Simulation summary

When Nb at the bcc Mo Σ5 (210)[001] symmetric tilt GB (1 solute atom per 0.89 nm²) is calculated with RPBE (remark: only its sign in r2SCAN was checked against measurements), the Rice-Wang change in work of separation per solute atom, solute at its most stable site on either fracture surface (negative if embrittling) is 0.01 eV.

We ran RPBE on Bi at the Σ3 (112)[1-10] symmetric tilt grain boundary in fcc Cu (one solute atom per 0.63 nm²) (remark: only its sign in r2SCAN was checked against measurements) and found that its Rice-Wang ΔW_sep per solute, no solute migration to a better surface site after cleavage (< 0 embrittling) is -1.06 eV.

We ran RPBE on Al at the (10-12)[1-210] symmetric tilt grain boundary in hcp Ru (one solute atom per 0.69 nm²) (remark: only its sign in r2SCAN was checked against measurements) and found that its Rice-Wang ΔW_sep per solute, no solute migration to a better surface site after cleavage (< 0 embrittling) is -0.23 eV.